Crystal; Symmetry; Case; Functional; Remark; Substitution energy [eV]
SnSi₃CGe₃; Pm, #6; P_{Ge} defect (site 3 of 6), 1 in 12; BEEF-vdW; doubtful: it includes the strain energy of another functional's geometry; -0.09
InBiTe2; R3m; Cd substituting for In, 1 in 7; DFT-LDA; -; 0.41
AlGa₅P₄As₂; Pm, #6; Si_{P} defect (site 1 of 4), 1 in 8; DFT (PBEsol); -; 1.66
ZnIr₃; I4/mmm, #139; Cd_{Zn} defect, 1 in 8; DFT (PBEsol); -; 1.25
hexagonal LiO; -; Ag_{Li} defect (site 2 of 2), 1 in 16; vdW-DF3-opt2; -; 5.94
ZnCu₂SiS₂Te₂; C2, #5; Sb_{Te} defect, 1 in 8; DFT (PBEsol); -; 0.90
Ni₄Ir₃; I4/mmm, #139; Pt_{Ir} defect (next to 8 Ir and 4 Ni), 1 in 15; PET-OMat-S (machine-learned potential); -; 0.11
chalcopyrite SnZnP₂; I4̄2d, #122; S_{P} defect, 1 in 16; r2SCAN+rVV10; doubtful: it includes the strain energy of another functional's geometry; 0.21
ilmenite-type NbLiO₃; R3̄, #148; Sn_{Li} defect, 1 in 8; r2SCAN meta-GGA; -; 4.61
AlIr₅; Cmmm, #65; Ag_{Ir} defect (site 1 of 3), 1 in 30; r2SCAN meta-GGA; -; 1.33
TiTaAl4; I-4m2; Cd substituting for Al (next to 8 Al and 4 Ti), 1 in 16; HSE06 hybrid DFT; doubtful: it includes the strain energy of another functional's geometry; 0.90
MgMoN2; P63/mmc; Na substituting for Mg, 1 in 8; mBEEF; doubtful: it includes the strain energy of another functional's geometry; 2.03
ZnPdRhMg; F4̄3m, #216; In_{Mg} defect, 1 in 8; PET-OMAD-S (machine-learned potential); -; 0.11
SrRh6As4; P-6m2; Sb substituting for As (9-fold site), 1 in 12; r2SCAN meta-GGA; -; 0.37
AlCuNiZr; P6̄m2, #187; Hf_{Zr} defect (8-fold site), 1 in 8; PET-OMat-S (machine-learned potential); -; 0.05
FeMo₂B₂; P4/mbm, #127; Ga_{B} defect, 1 in 12; BEEF-vdW; doubtful: it includes the strain energy of another functional's geometry; 2.76
tausonite (TiSrO₃); -; As_{O} defect, 1 in 24; MACE-MPA-0 (machine-learned potential); doubtful: the cell's symmetry or starting geometry may have kept it from a lower structure; 8.59
MoP₂; Cmc2₁, #36; Zr_{Mo} defect, 1 in 12; r2SCAN+D3(BJ)-ATM; -; -0.43
Al₄InAg₃La₂; P4̄m2, #115; Zn_{Ag} defect (5-fold site), 1 in 12; N12; doubtful: it includes the strain energy of another functional's geometry; -0.29
hexagonal InYO₃; P6₃cm, #185; W_{In} defect, 1 in 6; HSE06 hybrid DFT; -; 1.02
ScInN2; P1; Ti substituting for Sc (site 3 of 3), 1 in 6; TPSS; doubtful: it includes the strain energy of another functional's geometry; 0.88
Ga₂InTeSe₂; P3m1, #156; P_{Te} defect (site 2 of 2), 1 in 8; PBEsol+D3(BJ); doubtful: it includes the strain energy of another functional's geometry; 0.87
ordered In₀.₆Ga₀.₄As₀.₂Sb₀.₈; C2, #5; Si_{Ga} defect (site 2 of 2), 1 in 6; r2SCAN meta-GGA; doubtful; 1.41
MoTaN; P4/nmm, #129; Cl_{N} defect, 1 in 8; HSE06 hybrid DFT; -; 5.69
rhombohedral TiBaO₃; -; Ru_{Ti} defect, 1 in 9; r2SCAN meta-GGA; -; 7.07
CaAgRhH6; F-43m; Ir substituting for Rh, 1 in 4; HSE06 hybrid DFT; -; -0.32
Cu₃SbS₄; Pmn2₁, #31; Zn_{Cu} defect (site 1 of 2), 1 in 12; r2SCAN meta-GGA; -; -0.52
ScZrS; P4/nmm; In substituting for Sc, 1 in 8; DFT (PBEsol); -; 2.27
AlGa₂As₃; R3, #146; Si_{Al} defect (site 1 of 2), 1 in 8; DFT-LDA; doubtful: it includes the strain energy of another functional's geometry; 1.66
ScLa₃O₆; Cmc2₁, #36; N_{O} defect (site 1 of 4), 1 in 24; r2SCAN meta-GGA; -; 5.64
TiSe₂O₆; R3, #146; vanadium on the Ti site, 1 in 4; rVV10; -; 2.61
Sn₆SiO₈; F4̄3m, #216; Bi_{Si} defect, 1 in 4; SCAN+rVV10; doubtful: it includes the strain energy of another functional's geometry; 7.40